{"compound": "Mg2AlTaO6", "space_group": "R3", "system": "on the lattice of Mg2ScTaO6", "method": "MACE-MPA-0 (machine-learned potential)", "incompressibility [GPa]": 98}
{"compound": "NaFeHfTe4", "space_group": "Cm, No. 8", "method": "SevenNet-0 (machine-learned potential)", "incompressibility [GPa]": 26}
{"compound": "Cl", "space_group": "P21/c, No. 14", "method": "SevenNet-l3i5+D3(BJ) (machine-learned potential)", "remark": "doubtful: it relaxed to a cell whose proportions differ from the given one's by over 8%", "incompressibility [GPa]": 6, "expt.": "Cl2 (solid, Cmce): bulk modulus = 14.2 GPa"}
{"compound": "VMnFeZn", "space_group": "F-43m, No. 216", "method": "MACE-MPA-0 (machine-learned potential)", "incompressibility [GPa]": 144}
{"compound": "HfZr2N3", "space_group": "P21/m, No. 11", "method": "PBEsol", "incompressibility [GPa]": 273}
{"compound": "Cs2WI6", "space_group": "Fm-3m, No. 225", "method": "PBEsol", "incompressibility [GPa]": 13}
{"compound": "RbK4AgAs2", "space_group": "R-3m", "method": "MACE-MPA-0 (machine-learned potential)", "incompressibility [GPa]": 16}
{"compound": "Ta2W3Mo2", "space_group": "R-3m, No. 166", "method": "PET-OMat-S (machine-learned potential)", "incompressibility [GPa]": 253}
{"compound": "FePtPdCu", "space_group": "F-43m, No. 216", "method": "EAM (force field)", "incompressibility [GPa]": 177}
{"compound": "Y3CoAl3Si2", "space_group": "P-62m", "method": "HSE06", "incompressibility [GPa]": 102}
{"compound": "Mg3WN4", "space_group": "C2/m, No. 12", "method": "MACE-MPA-0 (machine-learned potential)", "incompressibility [GPa]": 79}
{"compound": "CaFeNiSi2", "space_group": "C2, No. 5", "method": "SevenNet-0 (machine-learned potential)", "incompressibility [GPa]": 104}
{"compound": "TiCoPtAl", "space_group": "F-43m, No. 216", "method": "r²SCAN+rVV10", "incompressibility [GPa]": 194}
{"compound": "Y3CoC4", "space_group": "C2/m, No. 12", "system": "same cell size and shape as Ca3CoC4", "method": "r2SCAN", "incompressibility [GPa]": 78}
{"compound": "BeAg2PbTe4", "space_group": "Ama2", "method": "PET-MAD-S 1.6 (machine-learned potential)", "incompressibility [GPa]": 41}
{"compound": "Lu2Pt2In", "space_group": "P4/mbm", "method": "r2SCAN", "incompressibility [GPa]": 116}
{"compound": "Y2RuNiGe4", "space_group": "Amm2", "method": "PBEsol", "incompressibility [GPa]": 112}
{"compound": "Tl2MgCl2I2", "space_group": "I4/mmm", "system": "at 1.5 GPa", "method": "r2SCAN", "incompressibility [GPa]": 32}
{"compound": "Cu3Au-type Ni3Sn", "method": "r2SCAN", "incompressibility [GPa]": 186}
{"compound": "Ag2CdSiTe4", "space_group": "Aem2, No. 39", "method": "PET-OMat-S (machine-learned potential)", "incompressibility [GPa]": 35}
{"compound": "WTa5Ag2", "space_group": "P-4m2", "method": "EAM (force field)", "incompressibility [GPa]": 196}
{"compound": "Nb2MoSiGe5", "space_group": "C2, No. 5", "method": "PET-MAD-S 1.6 (machine-learned potential)", "incompressibility [GPa]": 148}
{"compound": "LiYbCd", "space_group": "P-6m2, No. 187", "method": "MACE-MPA-0 (machine-learned potential)", "incompressibility [GPa]": 23}
{"compound": "Sc4Ru3Pd", "space_group": "I41/amd, No. 141", "method": "PET-MAD-S 1.6 (machine-learned potential)", "incompressibility [GPa]": 123}
{"compound": "ZnTiF6", "space_group": "Fm-3m, No. 225", "method": "PBEsol", "incompressibility [GPa]": 95}
{"compound": "KBrI6", "space_group": "C2/m, No. 12", "method": "SevenNet-l3i5+D3(BJ) (machine-learned potential)", "incompressibility [GPa]": 12}
{"compound": "CdZn3S3Se", "space_group": "P3m1, No. 156", "method": "WC", "incompressibility [GPa]": 68}
{"compound": "CdHg2Zn2Se5", "space_group": "R3m, No. 160", "system": "R3m site ordering, fraction of unlike pairs = 12%", "method": "Stillinger-Weber (force field)", "incompressibility [GPa]": 58}
{"compound": "MgPb3Se2Te2", "space_group": "R3m", "method": "GFN1-xTB (tight binding)", "incompressibility [GPa]": 74}
{"compound": "Pd5Mg", "space_group": "C2/m, No. 12", "method": "EAM (force field)", "incompressibility [GPa]": 156}
{"compound": "Mo3AlC2 MAX phase", "system": "same cell size and shape as Mo3GaC2", "method": "PBEsol", "incompressibility [GPa]": 240}
{"compound": "Cu3AgO4", "space_group": "P2, No. 3", "method": "MACE-MPA-0 (machine-learned potential)", "incompressibility [GPa]": 117}